Calculated properties

PBEsol run on MgZnSnO4 (Cm), sulfur-for-oxygen substitution (site 5 of 6), 1/16 substitution finished: substitution energy E_sub = 3.09 eV
PET-OMat-S (machine-learned potential) run on Ba2CaAu (P4/mmm), Cu substituting for Au, 1 in 8 finished: substitution energy E_sub = 1.56 eV
r2SCAN run on Ti2GaC MAX phase, copper-for-titanium substitution, 1/16 substitution finished: substitution energy E_sub = 3.70 eV
r2SCAN run on Pd3In (Pm-3m), beryllium-for-indium substitution, 1/8 substitution finished: substitution energy E_sub = 1.68 eV
PBEsol run on MgCd2Hg4Te7 (P1), silver-for-mercury substitution (site 2 of 4), 1/8 substitution finished: substitution energy E_sub = 0.56 eV
PBEsol run on AuAg2In (I-4m2), tin-for-indium substitution, 1/8 substitution finished: substitution energy E_sub = 0.17 eV
AM05 run on La2Zn4Al3Si (C222), gold-for-zinc substitution (site 2 of 3), 1/12 substitution (remark: doubtful: it includes the strain energy of another functional's geometry) finished: substitution energy E_sub = -0.89 eV
PET-OMat-S (machine-learned potential) run on Hf3GaN2 (P63/mmc), S substituting for N, 1 in 16 finished: substitution energy E_sub = 2.52 eV
mBEEF run on KAsSe2 (Cc), chlorine-for-selenium substitution (site 2 of 4), 1/16 substitution (remark: doubtful: it includes the strain energy of another functional's geometry) finished: substitution energy E_sub = -0.15 eV
r2SCAN+SOC run on CaYNi2As2 (P-3m1), Na substituting for Ca, 1 in 4 finished: substitution energy E_sub = 1.78 eV
BEEF-vdW run on BiSb3S6 (P21/m), mercury-for-antimony substitution (site 1 of 3), 1/12 substitution (remark: doubtful: it includes the strain energy of another functional's geometry) finished: substitution energy E_sub = 1.35 eV
r2SCAN run on Fe3Co4Al (P4/mmm), zinc-for-cobalt substitution, 1/16 substitution (remark: doubtful: it includes the strain energy of another functional's geometry) finished: substitution energy E_sub = 0.99 eV
LDA run on Ag2In5 (I4/mmm), aluminum-for-indium substitution (site 2 of 3), 1/25 substitution (remark: doubtful: it includes the strain energy of another functional's geometry) finished: substitution energy E_sub = 0.16 eV
PBEsol run on TaW3 (P4/mmm), zirconium-for-tantalum substitution, 1/8 substitution finished: substitution energy E_sub = 0.68 eV
PBEsol run on WTi2C2Si (P3m1), zirconium-for-titanium substitution (site 3 of 4), 1/16 substitution (remark: doubtful: the cells may differ in a second way, such as a distortion that only some of them made, so their differences needn't come from the stated change) finished: substitution energy E_sub = 0.34 eV
LDA run on ordered Si0.5Ge0.1875Sn0.3125 (P1), boron-for-silicon substitution (site 5 of 8), 1/16 substitution (remark: doubtful: it includes the strain energy of another functional's geometry) finished: substitution energy E_sub = 0.71 eV
r2SCAN run on Mg2C3 (C2/m), calcium-for-magnesium substitution, 1/24 substitution finished: substitution energy E_sub = -0.64 eV
PBEsol run on LiGaPb2O6 (P-31m), vanadium-for-lead substitution, 1/6 substitution (remark: doubtful) finished: substitution energy E_sub = -4.99 eV
PBEsol run on TaO2 (I41/a), scandium-for-tantalum substitution, 1/8 substitution finished: substitution energy E_sub = -2.80 eV
r2SCAN run on Co3Si (P63/mmc), vanadium-for-silicon substitution, 1/6 substitution finished: substitution energy E_sub = 0.64 eV
PET-OMat-S (machine-learned potential) run on CaRu2P2 (I4/mmm), magnesium-for-calcium substitution, 1/5 substitution finished: substitution energy E_sub = 1.32 eV
HSE06 run on Al3PAs2 (I-4m2), Ge substituting for Al (next to 2 As and 2 P), 1 in 15 (remark: doubtful: it includes the strain energy of another functional's geometry) finished: substitution energy E_sub = 2.42 eV
r2SCAN+D3(BJ)-ATM run on Ti5C3P2 (R-3m), B substituting for C (site 1 of 2), 1 in 12 finished: substitution energy E_sub = 1.06 eV
r2SCAN run on epsilon-Ti2N (P42/mnm), Cd substituting for Ti, 1 in 16 finished: substitution energy E_sub = 4.05 eV